Simulation summary

Calculations on neutral W on the Ta site (W_Ta) in TaW₂Mo₄ in No. 107 (relative to the pure elements, supercell of 35 atoms) with HSE06 (remark: doubtful: it includes the strain energy of another functional's geometry) yield a defect formation energy of 0.58 eV. Calculations on a neutral missing O atom (v_O) (next to 1 Ir) in Ba₃CaIr₂O₉ in No. 164 (relative to the pure elements, supercell of 30 atoms) with MACE-MPA-0 (machine-learned potential) yield a defect formation energy of 3.04 eV. With PET-OMat-S (machine-learned potential), we obtain for neutral W on the Nb site (W_Nb) in TaNb₂WSe₈ in No. 44 (relative to the pure elements, supercell of 24 atoms) (remark: doubtful: it includes the strain energy of another functional's geometry) a defect formation energy of 0.84 eV. With GGA-PBEsol, we obtain for neutral As on the Al site (As_Al) (site 2 of 2) in Ga₃Al₄As₇ in No. 146 (relative to the pure elements, supercell of 28 atoms) a defect formation energy of 2.25 eV. Calculations on a neutral missing Al atom (v_Al) (next to 6 Al, 3 Mo and 3 Nb) in Nb₂MoAlC₂ in No. 156 (relative to the pure elements, supercell of 48 atoms) with SevenNet-0 (machine-learned potential) yield a defect formation energy of 2.52 eV. Calculations on a neutral missing C atom (v_C) (site 3 of 3) in NbSi₄C₅ in No. 119 (relative to the pure elements, supercell of 50 atoms) with r2SCAN+D3(BJ)-ATM (remark: doubtful: it includes the strain energy of another functional's geometry) yield a defect formation energy of 0.41 eV. With GAM, we obtain for neutral Pt on the Te site (Pt_Te) in a sheet of PtPd₂Te₃Se₃ (relative to the pure elements, supercell of 36 atoms) (remark: doubtful: it includes the strain energy of another functional's geometry) a defect formation energy of 1.15 eV. Calculations on a neutral O interstitial (Oᵢ) in WV₃SeTe₇ in No. 8 (relative to the pure elements, supercell of 36 atoms) with r²SCAN (remark: doubtful: it includes the strain energy of another functional's geometry) yield a defect formation energy of -1.39 eV. With r²SCAN, we obtain for a neutral missing N atom (v_N) in Zr₃InN₂ in No. 194 (relative to the pure elements, supercell of 36 atoms) a defect formation energy of 3.80 eV. Calculations on neutral Cu on the Ca site (Cu_Ca) (16-fold site) in Ca₃Pt₇Cu₂ in No. 12 (relative to the pure elements, supercell of 36 atoms) with PET-MAD-S 1.6 (machine-learned potential) yield a defect formation energy of 3.26 eV. Calculations on a neutral N vacancy (site 1 of 6) in TiVW4N6 in Pm (24-atom cell, from the pure elements) with HSE06 (remark: doubtful: it includes the strain energy of another functional's geometry) yield a defect formation energy of 0.87 eV. With r²SCAN, we obtain for a neutral missing Al atom (v_Al) (site 1 of 6) in WAl₃ in No. 12 (supercell size: 32 atoms, chemical potential limit: W-rich) a defect formation energy of 2.23 eV. Calculations on a neutral missing Ba atom (v_Ba) in BaSeS in No. 63 (relative to the pure elements, supercell of 30 atoms) with HSE06+D3(BJ) (remark: doubtful: it includes the strain energy of another functional's geometry) yield a defect formation energy of 7.04 eV. With SevenNet-0 (machine-learned potential), we obtain for a neutral Se interstitial in Y8Si3Te3Se in R-3m (30-atom cell, from the pure elements) a defect formation energy of -4.53 eV. With r²SCAN, we obtain for neutral Fe on the Co site (Fe_Co) (8-fold site) in Fe₂Co₃ in No. 139 (supercell size: 25 atoms, chemical potential limit: Fe-rich) (remark: doubtful: it includes the strain energy of another functional's geometry) a defect formation energy of 0.09 eV. With HSE06, we obtain for a neutral missing O atom (Va_O) (site 4 of 4) in Cs₂V₅O₁₃ in No. 107 (relative to the pure elements, supercell of 40 atoms) (remark: doubtful: it includes the strain energy of another functional's geometry) a defect formation energy of 5.10 eV. Calculations on a neutral He interstitial (Heᵢ) in Cs₂PtP₂ in No. 63 (relative to the pure elements, supercell of 30 atoms) with r2SCAN+D3(BJ) (remark: doubtful: it includes the strain energy of another functional's geometry) yield a defect formation energy of 0.34 eV. Calculations on a neutral missing O atom (v_O) (site 1 of 2) in CdO in No. 186 (supercell size: 32 atoms, chemical potential limit: O-rich) with HSE06 (remark: doubtful: it includes the strain energy of another functional's geometry) yield a defect formation energy of 2.52 eV. Calculations on a neutral Ti vacancy in Ti2Pt2Pd in P4/mbm (30-atom cell, from the pure elements) with r2SCAN+SOC (remark: doubtful: it includes the strain energy of another functional's geometry) yield a defect formation energy of 2.98 eV. Calculations on a neutral C interstitial in ScPtZn in P31m (27-atom cell, from the pure elements) with rMS-RPBEl (remark: doubtful: it includes the strain energy of another functional's geometry) yield a defect formation energy of 1.82 eV. With GGA-PBEsol, we obtain for a neutral missing As atom (v_As) (site 1 of 3) in Ta₂Nb₄As₃P₃ in No. 44 (relative to the pure elements, supercell of 48 atoms) a defect formation energy of 4.12 eV. With r²SCAN, we obtain for a neutral O interstitial in Ti4MoSi3 in Cmmm (32-atom cell, from the pure elements) a defect formation energy of -3.55 eV. With HSE06, we obtain for a neutral H interstitial (Hᵢ) in Cs₂HfBrI₅ in No. 107 (relative to the pure elements, supercell of 36 atoms) (remark: doubtful: it includes the strain energy of another functional's geometry) a defect formation energy of 2.61 eV. Calculations on a neutral Al vacancy in Nb2Mo4IrAl in Pm (32-atom cell, from the pure elements) with r²SCAN yield a defect formation energy of 3.87 eV.